K2NaLuF6 [#225]; r2SCAN; CBM effective mass 0.56 m_0
Li2SrNb2O7 [Cmcm]; HSE06; theoretical smallest direct gap 3.18 eV; theoretical fundamental gap including spin–orbit effects 3.18 eV